DFT results

Q: What does r²SCAN give for an O atom (neighbours Ga at 1.82 Å (which has 3 O), Zn at 1.89 Å (4 O), Zn at 1.97 Å (4 O); 3.32 Å from the defect) at an O vacancy (charge +1; the missing O was bonded to 2 In and 1 Ga; nearest metals In at 2.0 Å, Ga at 2.0 Å, In at 2.7 Å, Ga at 2.9 Å and Zn at 3.3 Å) in a-InGaZnO₄ (low density, 5.53 g/cc) (remark: not checked against measurements; a learned potential made the glass; this form is never the stable one in HSE06)?
A: The one-third of the trace of the ¹⁷O hyperfine tensor is -35.9 MHz, the oxygen-17 principal hyperfine parameter A of smallest magnitude is -22.8 MHz, the intermediate-magnitude ¹⁷O A-tensor principal component is -23.4 MHz and the largest-magnitude principal value of the ¹⁷O hyperfine tensor is -61.6 MHz.

Q: What does r2SCAN+rVV10 give for the reaction N-H* + MoF6 → N-MoF5* + HF on a-Si₂N₂O with mixed termination (1.7 NH₂ + 3.4 OH + 3.4 NH per nm²) (1.18 nm² surface unit cell) (remark: this method missed its lab check on barriers; its edge-sharing tetrahedra may be unusually reactive; one patch of a glass that a learned potential made; the slab has a lower form)?
A: The ΔE‡ relative to the separated reactants is -0.19 eV.

Task: estimate the detailed balance with unit sticking on optB88-vdW//rev-vdW-DF2 result for Ru(101̄1) with adsorbed SiH₃OC(CH₃)(CHC(CH₃)(O)) (remark: the same calculation in rev-vdW-DF2 missed its lab check on binding energies; a lower, chelated state may have been missed; some starts fell apart, so it may be short-lived).
Answer: log10 of the rate constant for desorption in s⁻¹ at 200 °C 5.1, log10 of the rate constant for desorption in s⁻¹ at 300 °C 7.3 and log10 of the rate constant for desorption in s⁻¹ at 400 °C 8.7

Q: What does transition-state theory on r2SCAN+rVV10 give for the reaction Ru(C6H6)(chd) → Ru(C6H6)* + chd (Ru(C6H6)(chd) = (benzene)(1,3-cyclohexadiene)ruthenium) at a full inhibitor layer of acetic acid (bound by AcOH + OH* → C2H3O2* + H2O; 3.4 per nm²), less one molecule per cell, on OH-terminated amorphous SiO₂ (4.1 OH nm⁻²) (1.45 nm² supercell, gas pressure 10 Pa) (remark: not checked against measurements; from a constrained structure, not a true saddle; one patch of a glass that a learned potential made; the constraint may raise the top; the slab has a lower form; the true top may be higher; with estimated vibrations)?
A: The log10 of the prefactor of the reaction from the adsorbed state in s⁻¹ at 250 °C is 12.8 and the log10 of the rate constant from the adsorbed state in s⁻¹ at 250 °C is -16.2.

Task: estimate the LAK on r2SCAN geometries result for InGaZnO4 (R3m) with W on 11.1% of the In sites (1.4×10²¹ cm⁻³) (crystal with Ga and Zn in separate layers, periodic array of neutral dopants, at the undoped r2SCAN lattice, site symmetry m, no spin-orbit coupling) (remark: not checked against measurements; one dopant per cell can't show mixed charge states; dopant states pin the Fermi level, so the carrier count is an estimate).
Answer: n/ND 0.35

Q: What does r²SCAN give for interstitial F in amorphous In-Ga oxide (In:Ga = 1:5) (at a site where it rests at charge -1 as a fluoride ion, with F bonded to Ga at 1.95 Å, In at 2.16 Å, Fermi level at the conduction band minimum, against ½F2) (remark: a learned potential made the glass; not checked against measurements; one site in one model)?
A: The defect formation energy E^f[X^q] for q = -1 is -3.79 eV.

Q: What does ωB97M-V//r2SCAN+rVV10 give for adsorbed TiBr₄ on β-Si₃N₄(0001) with surface densities of 6.0 nm⁻² NH₂ and 6.0 nm⁻² NH (molecular adsorbate, areal density 0.67 nm⁻²) (remark: not checked against measurements)?
A: The energy of adsorption, negative when adsorption is favorable is -0.93 eV.

Q: What does B2GP-PLYP-D3(BJ)//ωB97X-D3(BJ) give for the gas-phase dissociative electron attachment e⁻ + PCl2(SMe) → PCl2⁻ + SMe (remark: not checked against measurements)?
A: The thermochemical threshold Eth(0 K) is 1.08 eV.

Task: estimate the r2SCAN+rVV10 result for HfO₂ with the antipolar Pbca structure (film constrained in plane to the (111) net of the polar phase, biaxially strained by +1%, in its own energetically favored orientation).
Answer: Bader charge of Hf (average) 2.73 e and Bader charge of O (average) -1.37 e

Task: estimate the r2SCAN-D4//ωB97X-D3(BJ) result for S-atom loss on electron ionization of gaseous PS₂ (products: PS⁺ + S + 2 e⁻) (remark: not checked against measurements).
Answer: thermochemical threshold Eth(0 K) 11.63 eV

Task: estimate the PBE0-D3(BJ) result for the gas-phase reaction Ta(NEt)(NEtMe)3 → Ta(NEt)(NEtMe)2 + NEtMe (remark: not checked against measurements).
Answer: bond dissociation enthalpy, ΔH_298 368.1 kJ/mol and reaction entropy ΔSr (298 K, 1 bar) 216 J/(mol K)

Q: What does optB88-vdW//r2SCAN+rVV10 give for the reaction [C4H8O]H* + Hf(NMe2)4 → [C4H8O]Hf(NMe2)3* + HNMe2 (Hf(NMe2)4 = tetrakis(dimethylamido)hafnium) at a full inhibitor layer of butanal (bound by butanal + H* → C4H9O*; 3.0 per nm²) on hydroxylated m-ZrO₂(1̄11), bridging OH coverage 4.5 nm⁻² (1.33 nm² surface unit cell) (remark: not checked against measurements)?
A: The energy change of reaction from isolated reactants to adsorbed products is -1.42 eV and the net reaction energy with reactants and products at infinite separation is -0.63 eV.

Task: estimate the scalar-relativistic r2SCAN result for the isolated neutral Ni–Ni diatomic system (lowest unrestricted SCF solution located).
Answer: ⟨S**2⟩ at r = 1.2 Å 2.02, ⟨S**2⟩ at r = 1.3 Å 2.02, ⟨S**2⟩ at r = 1.4 Å 2.02, ⟨S**2⟩ at r = 1.5 Å 2.02, ⟨S**2⟩ at r = 1.6 Å 2.02 and ⟨S**2⟩ at r = 1.8 Å 2.04

Q: What does ωB97X-D3(BJ) give for gaseous Rh(EtCp)2 (name: bis(ethylcyclopentadienyl)rhodium)?
A: The min. Rh-C distance (centre to ligand) is 2.217 Å, the longest center-to-ligand Rh–C distance is 2.294 Å and the EtCp-Rh-EtCp angle is 179 degrees.

Task: estimate the HSE06 on r2SCAN+rVV10 geometries result for B3-type GaN:Zr with cation-site occupancies of 6.25% Zr and 2.08% compensating vacancies (zero external stress, random alloy modelled by one Ga₄₄Zr₃N₄₈ SQS) (remark: not checked against measurements).
Answer: valence-band-edge shift from the wurtzite phase, referenced to the anions -0.28 eV and shift of the conduction band minimum from its wurtzite-phase value, referenced to the anions -0.17 eV

Task: estimate the r²SCAN result for the substitutional-interstitial Zn-N pair (Zn on the Cu site) in copper (Fm3̄m, No. 225) (108-atom host supercell) (remark: not checked against measurements).
Answer: binding energy (most stable structure identified, positive for attraction and negative for repulsion) 0.006 eV